{"compound": "rhombohedral ordered Mg₀.₈Cd₀.₂Se (11-20) surface", "space_group": "R3m", "system": "8.5-Å-thick slab", "method": "PET-MAD-S 1.6 (machine-learned potential)", "E_surf [J m⁻²]": 0.50}
{"compound": "Pb5S2Se2Te", "space_group": "I4mm", "system": "(100) surface, 6.5 Å film", "method": "PET-OMAD-S (machine-learned potential)", "E_surf [J m⁻²]": 0.50}
{"compound": "beta-Hg", "space_group": "I4/mmm", "system": "(101) surface, 12.5 Å film", "method": "PBE", "remark": "doubtful: it includes the strain energy of another functional's geometry", "E_surf [J m⁻²]": 0.02}
{"compound": "orthorhombic ordered Hf₀.₅Ti₀.₅Si (010) surface", "space_group": "Pmc2₁", "system": "10.2-Å-thick slab", "method": "PBEsol", "E_surf [J m⁻²]": 2.61}
{"compound": "rhombohedral InGaO₃ (0001) surface", "space_group": "R-3", "system": "4.7-Å-thick slab", "method": "PBEsol", "E_surf [J m⁻²]": 1.28}
{"compound": "monoclinic lanthanum yttrium oxide (010) surface", "space_group": "P2₁/m", "system": "7.6-Å-thick slab", "method": "PET-OMAD-S (machine-learned potential)", "E_surf [J m⁻²]": 1.14}
{"compound": "trigonal ordered Cd₀.₅Zn₀.₅S (11-20) surface", "space_group": "P3m1", "system": "5.9-Å-thick slab", "method": "MACE-MPA-0 (machine-learned potential)", "E_surf [J m⁻²]": 0.33}
{"compound": "orthorhombic ordered Ge₀.₅Si₀.₅O₂ (100) surface", "space_group": "Cmmm", "system": "6.1-Å-thick slab", "method": "PBE+D3(BJ)", "remark": "doubtful: it includes the strain energy of another functional's geometry", "E_surf [J m⁻²]": 1.30}
{"compound": "CuInF4", "space_group": "C2/m", "system": "(100) surface, 10.3 Å film", "method": "PET-MAD-S 1.6 (machine-learned potential)", "E_surf [J m⁻²]": 0.98}
{"compound": "tetragonal ordered Ta₀.₅Nb₀.₅C (110) surface", "space_group": "P4/mmm", "system": "6.7-Å-thick slab", "method": "rev-vdW-DF2", "remark": "doubtful: it includes the strain energy of another functional's geometry", "E_surf [J m⁻²]": 1.92}
{"compound": "monoclinic ScBN₂ (110) surface", "space_group": "C2/m", "system": "7.8-Å-thick slab", "method": "BLYP", "remark": "doubtful: it includes the strain energy of another functional's geometry", "E_surf [J m⁻²]": -0.40}
{"compound": "Al2AsSb", "space_group": "R3m", "system": "(11-20) surface, 8.5 Å film", "method": "PET-OMat-S (machine-learned potential)", "E_surf [J m⁻²]": 0.55}
{"compound": "orthorhombic WGeSi (010) surface", "space_group": "Cmmm", "system": "12.0-Å-thick slab", "method": "PBEsol", "E_surf [J m⁻²]": 2.09}
{"compound": "tetragonal PtNiCuAl₃ (110) surface", "space_group": "P4mm", "system": "8.4-Å-thick slab", "method": "PBEsol", "E_surf [J m⁻²]": 1.31}
{"compound": "monoclinic NbVO₅ (010) surface", "space_group": "Cm", "system": "9.2-Å-thick slab", "method": "PET-MAD-S 1.6 (machine-learned potential)", "E_surf [J m⁻²]": 0.67}
{"compound": "monoclinic ordered Zr₀.₅Ti₀.₅S₂ (010) surface", "space_group": "P2₁/m", "system": "5.6-Å-thick slab", "method": "PBE", "E_surf [J m⁻²]": 0.64}
{"compound": "Ta2NbTe6", "space_group": "Cm", "system": "(010) surface, 5.4 Å film", "method": "PET-OMAD-S (machine-learned potential)", "E_surf [J m⁻²]": 0.67}
{"compound": "tetragonal Ba122 (100) surface", "system": "3.9-Å-thick slab", "method": "PBEsol", "remark": "doubtful", "E_surf [J m⁻²]": 1.29}
{"compound": "orthorhombic zinc germanium nitride (010) surface", "space_group": "Pna2₁", "system": "9.7-Å-thick slab", "method": "PET-MAD-S 1.6+D3(BJ) (machine-learned potential)", "E_surf [J m⁻²]": 2.09}
{"compound": "orthorhombic Zr₃RhCu₂ (100) surface", "space_group": "Cmmm", "system": "9.1-Å-thick slab", "method": "PBE", "remark": "doubtful: it includes the strain energy of another functional's geometry", "E_surf [J m⁻²]": 1.52}
{"compound": "zinc-blende AlP", "space_group": "F-43m", "system": "(110) surface, 13.6 Å film", "method": "MACE-MPA-0+D3(BJ) (machine-learned potential)", "E_surf [J m⁻²]": 1.12}
{"compound": "Ga2AlBi3", "space_group": "I-4m2", "system": "(100) surface, 4.5 Å film", "method": "PBEsol", "E_surf [J m⁻²]": 0.38}
{"compound": "AlN", "space_group": "Fm-3m", "system": "(110) surface, 15.7 Å film", "method": "LAK", "remark": "doubtful: it includes the strain energy of another functional's geometry", "E_surf [J m⁻²]": 3.44}
{"compound": "InGaPAs", "space_group": "R3m", "system": "(11-20) surface, 8.3 Å film", "method": "PET-OMAD-S (machine-learned potential)", "E_surf [J m⁻²]": 0.55}